DD-PBE0 on HSE06 geometries gives Cl on C's site next to Ti on Si's site in 4H-SiC [P63mc] (4H polytype, charge 0, spin 1/2, on the quasi-cubic site of C and the quasi-cubic site of Si, about Cs symmetry, nucleus: C with 3 Si at 1.83 to 1.84 Å and 1 Ti at 2.03 Å, 2.03 Å from the atom with the most spin, mean of 2 alike) (remark: the ground state is unsure) a ¹³C Fermi contact term a of -8.03 MHz, an axial component b of the carbon-13 hyperfine tensor (A∥ = a + 2b) of 2.46 MHz and a net spin within the atom's Voronoi cell of 0.027 electrons.